Computed values

formula  symmetry  case  functional  average displacement of first-nearest-neighbor atoms away from the defect site [Å]  largest displacement of a host atom [Å]
monoclinic V6C5  C2/m  neutral V vacancy (site 2 of 2), 33-atom cell  r2SCAN  0.013  0.078
C2 Hf2 N3 Ti3  Imm2, no. 44  neutral vacant C site (Va_C) (next to 2 Hf and 4 Ti), 50 atoms/cell  r2SCAN  0.099  0.138
Mg5AgIn4  P4/mmm  neutral Mg-on-Ag antisite, 40-atom cell  r2SCAN  0.098  0.099
Pt2 Rh1 Sc1  P4/mmm, no. 123  neutral vacant Sc site (Va_Sc), 32 atoms/cell  r2SCAN  -0.057  0.066
tantalum carbide  P6_3/mmc, no. 194  neutral vacant C site (Va_C), 36 atoms/cell  r2SCAN  0.068  0.072
GaAl4P2As3  I-4m2  neutral As vacancy (site 2 of 2), 50-atom cell  HSE06  -0.285  0.351
Mo1 N6 Nb2 Zr3  P-6m2, no. 187  neutral vacant Mo site (Va_Mo), 48 atoms/cell  r2SCAN  0.091  0.116
Al5 As4 In2 P3  P1, no. 1  neutral vacant P site (Va_P) (next to 1 Al and 3 In), 42 atoms/cell  PBEsol  -0.328  0.432
Hf1 N6 Nb1 Zr4  P3m1, no. 156  neutral vacant Zr site (Va_Zr) (site 2 of 4), 36 atoms/cell  r2SCAN  0.072  0.086
Al1 Ga2 N3  Pm, no. 6  neutral vacant Ga site (Va_Ga) (site 1 of 4), 48 atoms/cell  HSE06  0.190  0.216
Mg9 Sr1 Y2  R-3m, no. 166  neutral vacant Y site (Va_Y), 48 atoms/cell  r2SCAN  0.039  0.063
C1 N5 Ta5 V1  P3m1, no. 156  neutral vacant Ta site (Va_Ta) (site 2 of 5), 48 atoms/cell  r2SCAN  0.071  0.168
Co1 Fe2 Ni3  Cmmm, no. 65  neutral vacant Co site (Va_Co), 36 atoms/cell  r2SCAN  -0.024  0.078
Hf5 N6 Y1  C2/m, no. 12  neutral vacant N site (Va_N) (site 2 of 2), 36 atoms/cell  r2SCAN  0.033  0.070
As4 Ga6 In1 Sb3  P1, no. 1  neutral Sb on the Ga site (Sb_Ga) (site 2 of 6), 28 atoms/cell  r2SCAN  0.262  0.380
BaSrGa2Al2  P4mm  neutral Ga vacancy (site 2 of 2), 24-atom cell  r2SCAN  -0.041  0.165